When Sc4Ti2In3N3 (C2/c) is calculated with r²SCAN, the V$_{zz}$(Ti) is 2.81 ×10²¹ V/m², the EFG asymmetry (Ti) is 0.36, the size of the Ti NMR quadrupolar coupling C$_{Q}$ is 16.8 MHz and the position of the highest-frequency peak in the titanium NQR spectrum is 3.55 MHz.
When V$_{4}$CNS$_{2}$ (P-3m1) is calculated with r²SCAN, the V$_{zz}$(C) is 0.55 ×10²¹ V/m², the EFG asymmetry (C) is 0.00, the V$_{zz}$(N) is -0.04 ×10²¹ V/m², the V$_{zz}$(S) is 2.87 ×10²¹ V/m², the EFG asymmetry (S) is 0.00 and the size of the S NMR quadrupolar coupling C$_{Q}$ is 4.81 MHz.
When IrCoAs$_{6}$ (C2/m) is calculated with r²SCAN, the V$_{zz}$(Co) is -2.42 ×10²¹ V/m², the EFG asymmetry (Co) is 0.42, the size of the Co NMR quadrupolar coupling C$_{Q}$ is 24.5 MHz and the position of the highest-frequency peak in the cobalt NQR spectrum is 5.16 MHz.
We ran r²SCAN on KHfON (Pca21) and found that its V$_{zz}$(N) is 1.09 ×10²¹ V/m², its EFG asymmetry (N) is 0.03, its size of the N NMR quadrupolar coupling C$_{Q}$ is 0.538 MHz and its position of the highest-frequency peak in the nitrogen NQR spectrum is 0.408 MHz.
When Cu$_{5}$Pd$_{6}$Ti (Cmmm) is calculated with r²SCAN, the V$_{zz}$(Ti) is 0.85 ×10²¹ V/m², the EFG asymmetry (Ti) is 0.38, the size of the Ti NMR quadrupolar coupling C$_{Q}$ is 5.06 MHz and the position of the highest-frequency peak in the titanium NQR spectrum is 1.07 MHz.
When ZrY$_{2}$K$_{2}$S$_{6}$ (C2/m) is calculated with r2SCAN+rVV10, the V$_{zz}$(Zr) is -1.05 ×10²¹ V/m², the EFG asymmetry (Zr) is 0.22, the size of the Zr NMR quadrupolar coupling C$_{Q}$ is 4.49 MHz and the position of the highest-frequency peak in the zirconium NQR spectrum is 1.33 MHz.
We ran r²SCAN on ZnTi$_{4}$PN$_{2}$ (P-6m2) and found that its V$_{zz}$(N) is 0.02 ×10²¹ V/m².
When BiCoLa$_{4}$ (C2/m) is calculated with r²SCAN, the V$_{zz}$(Co) is -10.6 ×10²¹ V/m², the EFG asymmetry (Co) is 0.28, the size of the Co NMR quadrupolar coupling C$_{Q}$ is 108 MHz, the position of the highest-frequency peak in the cobalt NQR spectrum is 22.9 MHz, the V$_{zz}$(Bi) is 18.6 ×10²¹ V/m² and the EFG asymmetry (Bi) is 0.41.